Simulation summary

Task: estimate the r²SCAN result for an O atom (bonded to 1 In, 2 Ga and 1 Zn; 3.41 Å from the defect) at an O vacancy (charge +2; the missing O was bonded to 3 In and 1 Zn; nearest metals In at 2.2 Å, In at 2.3 Å, In at 2.6 Å, Zn at 2.7 Å and Ga at 3.1 Å) in melt-quenched amorphous InGaZnO4 (quench rate 3 K/ps) (remark: not checked against measurements; a learned potential made the glass; without the cell's charged background, about 0.2 eV higher per unit of positive charge; with the core hole its sign may differ).
Answer: initial-state O 1s binding-energy shift (relative to its element's mean in the defect-free film) -0.05 eV and initial-state O 1s binding-energy shift (relative to the same atom without the defect) 0.20 eV